Crystal	Space group	Case	Theory	Remark	Result
amorphous Ga-Zn oxide (Ga:Zn = 1:2)	-	O atom (bonded to 1 Ga and 3 Zn at 1.85 to 2.07 Å), defect-free, quenched sample 1	r2SCAN	such values missed their lab check; a learned potential made the glass	quadrupole coupling C_Q of ¹⁷O -2.35 MHz; field-gradient asymmetry η 0.31
amorphous InGaZnO_x (In/Ga/Zn molar ratio 1/2/1)	-	Ga atom (bonded to 4 O; 2.74 Å from the defect) at an O vacancy (charge +2; the missing O was bonded to 1 In, 1 Ga and 1 Zn; nearest metals Zn at 2.1 Å, Ga at 2.7 Å, In at 2.9 Å, Zn at 3.4 Å and Ga at 3.5 Å)	HSE06 on r2SCAN geometries	such values missed their lab check; a learned potential made the glass; includes a lasting rearrangement of the glass	quadrupole coupling C_Q of ⁷¹Ga 27.7 MHz
amorphous Si₃N₄, surface groups: 4.3 NH₂/nm² + 4.3 NH/nm²	-	reaction [C4H7O2]* + HfCp(NMe2)3 → NMe2* + [C4H7O2]Hf(C5H5)(NMe2)2 (HfCp(NMe2)3 = (cyclopentadienyl)tris(dimethylamido)hafnium) at a full inhibitor layer of butanoic acid (bound by nPrCOOH + NH2* → C4H7O2* + NH3; 4.3 per nm²), 1.16 nm² cell, gas at 10 Pa	transition-state theory on optB88-vdW//r2SCAN+rVV10	not checked against measurements; from a constrained structure, not a true saddle; its edge-sharing tetrahedra may be unusually reactive; one patch of a glass that a learned potential made; the slab has a lower form; with estimated vibrations	log10 of the rate constant of the reaction from the adsorbed state in s⁻¹ (250 °C) -55.2
cobalt aluminide	Pm3̄m, no. 221	free-standing (110) nanofilm (thickness 2.99 nm), 15 atomic layers	PBEsol	-	density of states at the Fermi level 0.374 states/(eV atom)
transfer of one hydrogen atom from adsorbed Mo(NH₂) to the Mo/N-terminated β-Mo₂N(001) surface to leave adsorbed Mo(NH)	-	-	rev-vdW-DF2	-	N-H distance in the transition state (breaking bond) 1.46 Å; magnitude of the transition state's imaginary frequency (rigid slab) 1320 cm-1; net Bader charge on the adsorbate in the transition state -0.37 e; zero-point correction to the forward barrier -0.21 eV
a single W adatom on fluorinated α-Al2O3(0001), with 15.3 bridging F per nm²	-	unreacted with the surface	HSE06+D3(BJ)//r2SCAN+rVV10	the same calculation in r2SCAN+rVV10 missed its lab check	binding energy against the free atom (positive if bound) 0.33 eV
proton dissociation step [Ru(NH₃)₃(H₂O)₃]^2+ <=> [Ru(NH₃)₃(OH)(H₂O)₂]^+ + H^+ in water	-	-	ωB97M-V/SMD//B3LYP-D4 with no outer waters and a literature proton hydration energy	this method missed its lab check; the method's mean absolute error on like measurements is 4.1 log units	pKa at 25 °C 13.3; standard Gibbs energy of reaction at 25 °C 75.7 kJ/mol
gas-phase reaction GeCl3Br → GeCl2Br + Cl	-	-	ωB97M-V//PBE0-D3(BJ)	-	bond dissociation enthalpy at 298 K 362.7 kJ/mol; Gibbs energy of reaction at 298 K and 1 bar 318 kJ/mol; Gibbs energy of reaction at 500 K and 1 bar 287 kJ/mol; Gibbs energy of reaction at 700 K and 1 bar 256 kJ/mol
Y_ad on free-standing ML 2H-WS₂	-	-	r2SCAN+rVV10	a further charge may be stable	most stable charge with Fermi level in mid gap 1 e
bare W(100)	-	one impact of a neutral 25 eV He atom, incident along the normal, on a line that passes 1.29 Å from W at the top and 1.64 Å from W at the top, slab at 0 K, at the moment of the greatest force on the projectile	PBEsol on r2SCAN geometries	not checked against measurements; one trajectory, not a mean	potential energy (relative to the slab at rest and the projectile far away) 17.58 eV
reactant complex of the gas-phase reaction Si(CH3)3(NHSi(CH3)3) + Si(O)(OSiH3)2 → Si(CH3)3(NHSi(OSiH3)2(OSi(CH3)3))	-	singlet; second reactant: a molecular model of a silanone, which is an Si=O; surface modeled: silica	ωB97X-D3(BJ)	-	entropy at 298 K and 1 bar relative to the separated reactants -215.4 J/(mol K); total Hirshfeld charge on the first reactant's atoms 0.41 e
amorphous InGaZnO4	-	O atom (bonded to 4 In; 2.92 Å from the defect) at an O vacancy holding two H (charge 0; as two H on metals; the missing O was bonded to 3 In and 1 Zn; nearest metals In at 2.1 Å, In at 2.3 Å, Zn at 2.3 Å, In at 2.4 Å and Zn at 2.9 Å)	r2SCAN	such values missed their lab check; a learned potential made the glass; includes a lasting rearrangement of the glass	quadrupole coupling C_Q of ¹⁷O 2.48 MHz; field-gradient asymmetry η 0.69